Calculated properties

rev-vdW-DF2 predicts that CH2N* dissociation to CH2* + N* at the (0001) surface of ruthenium has a C-N distance in the transition state (breaking bond) of 1.89 Å, a magnitude of the transition state's imaginary frequency (rigid slab) of 483 cm-1, a net Bader charge on the adsorbate in the transition state of -0.93 e and a zero-point correction to the forward barrier of -0.12 eV.